Computed values

HfO2/SiO2 on Si(110), model's 21 Hf atoms bonded to six O in the amorphous HfO2 in a stack | PBEsol on HSE06 geometries (remark: atoms' shifts narrowly missed their lab check; one small model of the interface; the frozen core made Hf's shifts 21% too large in test molecules) | mean Hf 4f chemical shift (initial state) from the average binding energy in the bulk-like region of the amorphous HfO₂: 0.12 eV | lower end of the range of initial-state Hf 4f binding energy shifts from the average line inside the amorphous HfO₂: -0.40 eV | maximum initial-state Hf 4f binding energy minus the corresponding average inside the amorphous HfO₂: 0.58 eV
rock-salt ScP [Fm-3m], r2SCAN structure | r2SCAN meta-GGA | ⟨vF⟩: 7.30 ×10⁵ m/s
dangling bond on a silicon atom with two Si and one O nearest neighbors, in the vicinity of the HfO₂/Si(001) interface, 0.6 Å into the Si from interface 2, the lower (001) face of Si against HfO2, total charge 0, reaction: Si• + H2 → Si-H + H | r2SCAN meta-GGA (remark: one path at one site in one model; the released atom ends up bonded, not free; the same calculation in HSE06 missed its lab check) | initial-state energy relative to the isolated neutral dangling bond and gas-phase H₂: 0.20 eV | relative energy of the transition state (zero: separated neutral dangling bond and H₂ gas molecule): 0.88 eV | energy of the reaction-path end point relative to the neutral dangling bond and H₂ at infinite separation: 0.18 eV | ΔE(∞), reactants and products each at infinite separation: 1.06 eV
CH₃CHCHCCH adsorbed on the Al/Ir-terminated IrAl(110) surface | detailed balance with unit sticking on rev-vdW-DF2 (remark: this method missed its lab check on binding energies) | common logarithm of the desorption rate coefficient k_des in s⁻¹ at 200 °C: -10.0 | common logarithm of the desorption rate coefficient k_des in s⁻¹ at 300 °C: -4.8 | common logarithm of the desorption rate coefficient k_des in s⁻¹ at 400 °C: -1.1
Ti(NH)I₃(a) → TiNI₃(a) + H(a) on TiN(100)-N/Ti | optB88-vdW//rev-vdW-DF2 (remark: the same calculation in rev-vdW-DF2 missed its lab check) | intrinsic activation energy of the surface step, from the adsorbed reactant: 1.61 eV
SiO₂ film on Si₃N₄, O atom (bonded to 2 Si at 1.67 to 1.68 Å and 1 Na at 2.56 Å; bonded to the added Na; 4.1 Å into the amorphous SiO2 from the interface) at interstitial Na (charge +1; 2.9 Å into the amorphous SiO2 from the interface) in a stack | PBEsol ΔSCF on HSE06 geometries (remark: atoms' shifts narrowly missed their lab check; one small model of the interface) | core-level shift (CLS) of O 1s from its mean binding energy inside the pristine (defect-free) amorphous SiO₂: 1.02 eV | O 1s initial-state shift with respect to the average binding energy in the interior of the amorphous SiO₂ without the defect: 1.31 eV | screening contribution to the O 1s binding-energy shift with respect to the average inside the a-SiO₂ without the defect: -0.29 eV
the reaction Ir(cyclo[CCHCHCHCH])* → Ir* + cyclo[CCHCHCHCH]* on Ir(211) | optB88-vdW//rev-vdW-DF2 (remark: the same calculation in rev-vdW-DF2 missed its lab check) | intrinsic activation energy of the surface step, from the adsorbed reactant: 1.32 eV
Hf_Si defect 4.2 Å beneath the Si-terminated MnP-type RhSi(011) surface, unit cell with b < a < c | rev-vdW-DF2 (remark: a whole plane shifted sideways, so it may depend on the slab's size) | height of Hf relative to the top atomic plane of the clean surface: -4.24 Å | off-centre displacement of the hafnium atom: 0.59 Å | distance between Hf and the closest Rh atom: 2.50 Å | distance between Hf and the closest Si atom: 2.86 Å | q_Bader(Hf): 1.56 e | greatest distance moved by a host atom: 0.67 Å
C interstitial inside the layer of free-standing monolayer 2H-WS₂ | HSE06 hybrid DFT (remark: the same atoms are lower as another defect; not checked against measurements) | binding energy of the free neutral atom to the sheet (positive if bound): 2.50 eV
beta-Si₃N₄ [P6₃/m, hexagonal], gold at the silicon position, μ_tot(q = -1) = 0 μB, μ_tot(q = -2) = 1 μB, q = -1 in a metastable atomic configuration | DD-r²SCAN (remark: a lower electronic state was found; such values missed their lab check) | full width at half maximum of the emission band at 0 K for electron capture at charge -1: 0.45 eV | photoluminescence linewidth at 0 K for recombination of a valence-band hole with the defect in charge state -2: 0.44 eV
neutral loss of OH on electron ionization of gaseous ScI₂(OH) (products: ScI₂⁺ + OH + 2 e⁻) | ωB97M-V//ωB97X-D3(BJ) (remark: not checked against measurements) | Eth (thermochemical, 0 K): 12.52 eV
the reaction CH3N* → CH3* + N* on Rh(111) | r²SCAN+rVV10//rev-vdW-DF2 (remark: the same calculation in rev-vdW-DF2 missed its lab check; the slab's lower magnetic state isn't used) | intrinsic activation energy of the surface step, from the adsorbed reactant: 1.62 eV
two-atom system of uncharged Be and Hf in free space, lowest-energy electronic state found | scalar-relativistic r²SCAN | highest occupied molecular orbital energy at a separation of 1 Å: -4.97 eV | highest occupied molecular orbital energy at a separation of 1.1 Å: -4.99 eV | highest occupied molecular orbital energy at a separation of 1.2 Å: -4.98 eV | highest occupied molecular orbital energy at a separation of 1.3 Å: -4.90 eV | highest occupied molecular orbital energy at a separation of 1.4 Å: -4.71 eV | highest occupied molecular orbital energy at a separation of 1.5 Å: -4.42 eV
oxygen interstitial (O_i) in a-In-Ga-Zn-O with In:Ga:Zn = 1:4:1, site that forms a peroxide in charge state 0, with one O bonded to Ga at 1.96 Å and In at 2.28 Å and the other to Ga at 1.97 and 2.11 Å | r2SCAN meta-GGA (remark: a learned potential made the glass; not checked against measurements, and a related check on crystals missed; one site in one model) | transition level ε(0/2-) measured from the VBM: 0.86 eV
bare Mo(110) slab, tricarbonyl(cycloheptatriene)molybdenum adsorbed on a full inhibitor layer of (dimethylamino)trimethylsilane (bound by SiMe3(NMe2) → SiC5H14N* + ½ H2; 2.0 per nm²), lateral cell area 1.54 nm², under 10 Pa of gas | transition-state theory on optB88-vdW//r²SCAN+rVV10 (remark: not checked against measurements; it binds more strongly between the inhibitors; with estimated vibrations) | log10 of the fractional coverage of physisorbed or chemisorbed intact molecules in equilibrium with the gas at 250 °C, not counting reactions: -7.8
gas-phase dissociative electron attachment e⁻ + Ta(O)Me3 → Ta(O)Me2 + CH3⁻ | CCSD(T)//ωB97X-D3(BJ) (remark: not checked against measurements) | Eth (thermochemical, 0 K): 3.42 eV